Simulation summary

B2 ZnAu; r2SCAN (remark: doubtful); mean Fermi velocity ⟨vF⟩: 16.77 10⁵ m/s
titanium monoselenide (P-6m2); PBEsol; mean Fermi velocity ⟨vF⟩: 2.328 10⁵ m/s
CsCl-type cobalt aluminide, +1% [001] uniaxial strain; PBEsol (remark: doubtful); mean Fermi velocity ⟨vF⟩: 2.920 10⁵ m/s
silver (Im-3m); optB86b-vdW; mean Fermi velocity ⟨vF⟩: 13.76 10⁵ m/s; E − E_fcc: 37.72 meV atom⁻¹